Computed values

1. In5PdCa (No. 123): r2SCAN mean Ca Bader volume 14.2 Å³, mean Pd Bader volume 21.9 Å³, mean In Bader volume 26.1 Å³
2. At4Cl (No. 1): r2SCAN+rVV10 mean At Bader volume 47.0 Å³, mean Cl Bader volume 34.3 Å³
3. FeTa3N (No. 63): r2SCAN mean Ta Bader volume 14.5 Å³, mean Fe Bader volume 15.4 Å³, mean N Bader volume 10.0 Å³
4. Ti6Fe5Co (Cmmm): r2SCAN mean Ti Bader volume 9.6 Å³, mean Fe Bader volume 16.2 Å³, mean Co Bader volume 16.1 Å³
5. Y2NiPt3Ga4 (P-4m2): r2SCAN mean Y Bader volume 15.4 Å³, mean Ni Bader volume 15.0 Å³, mean Pt Bader volume 25.1 Å³, mean Ga Bader volume 14.4 Å³
6. C8H8Cl4N4Zn (No. 63): r2SCAN+rVV10 mean Zn Bader volume 12.2 Å³, mean C Bader volume 9.0 Å³, mean N Bader volume 13.7 Å³, mean H Bader volume 3.9 Å³, mean Cl Bader volume 31.6 Å³
7. Y3Pd4Sn (Pm): r2SCAN mean Y Bader volume 15.8 Å³, mean Pd Bader volume 24.7 Å³, mean Sn Bader volume 23.0 Å³
8. AlSiSe (No. 166): r2SCAN+rVV10 mean Al Bader volume 7.5 Å³, mean Si Bader volume 24.7 Å³, mean Se Bader volume 38.0 Å³
9. TiCsSeS2 (No. 2): r2SCAN+rVV10 mean Cs Bader volume 38.6 Å³, mean Ti Bader volume 9.7 Å³, mean Se Bader volume 33.6 Å³, mean S Bader volume 33.1 Å³
10. ordered PbTe0.5S0.5 (No. 166): r2SCAN+rVV10 mean Pb Bader volume 25.9 Å³, mean Te Bader volume 39.3 Å³, mean S Bader volume 28.8 Å³
11. YWN3 (Cmcm): r2SCAN mean Y Bader volume 12.6 Å³, mean W Bader volume 11.9 Å³, mean N Bader volume 14.5 Å³
12. BaCa2LaTe4 (P2/m): r2SCAN+rVV10 mean Ba Bader volume 27.7 Å³, mean Ca Bader volume 15.1 Å³, mean La Bader volume 25.6 Å³, mean Te Bader volume 48.6 Å³
13. V2W2Mo3 (C2/m): r2SCAN mean V Bader volume 10.9 Å³, mean W Bader volume 18.1 Å³, mean Mo Bader volume 15.7 Å³
14. Ag7Sr3Sb4 (No. 12): r2SCAN mean Sr Bader volume 19.4 Å³, mean Ag Bader volume 22.1 Å³, mean Sb Bader volume 32.1 Å³
15. Rb2SeBr4Cl2 (No. 139): r2SCAN+rVV10 mean Rb Bader volume 27.9 Å³, mean Se Bader volume 14.8 Å³, mean Br Bader volume 35.2 Å³, mean Cl Bader volume 30.8 Å³
16. C40 tantalum disilicide: r2SCAN mean Ta Bader volume 13.8 Å³, mean Si Bader volume 14.7 Å³
17. dimagnesium plumbide (No. 62): r2SCAN mean Mg Bader volume 8.8 Å³, mean Pb Bader volume 56.6 Å³
18. calcium pyroniobate (No. 4): r2SCAN mean Ca Bader volume 11.7 Å³, mean Nb Bader volume 9.2 Å³, mean O Bader volume 14.0 Å³
19. AgMg15 (No. 187): r2SCAN mean Mg Bader volume 13.8 Å³, mean Ag Bader volume 47.7 Å³
20. Ni2MgSbO6 (No. 146): r2SCAN+U mean Mg Bader volume 4.7 Å³, mean Ni Bader volume 8.3 Å³, mean Sb Bader volume 9.1 Å³, mean O Bader volume 12.1 Å³
21. calcium pyroselenite (No. 61): r2SCAN mean Ca Bader volume 12.1 Å³, mean Se Bader volume 15.0 Å³, mean O Bader volume 15.8 Å³
22. Pd2La2SiAs (No. 187): r2SCAN mean La Bader volume 21.8 Å³, mean Pd Bader volume 22.7 Å³, mean Si Bader volume 22.5 Å³, mean As Bader volume 23.9 Å³
23. Y3Ru2Hg (P4/mmm): r2SCAN mean Y Bader volume 15.3 Å³, mean Ru Bader volume 26.4 Å³, mean Hg Bader volume 30.4 Å³
24. Er5Pd2In4 (Pbam): r2SCAN mean Er Bader volume 17.6 Å³, mean Pd Bader volume 24.9 Å³, mean In Bader volume 30.3 Å³